Simulation summary

InPb2 in I4/mmm / DFT-PBEsol (remark: doubtful) / mean magnitude of the group velocity on the Fermi surface 11.45 10⁵ m/s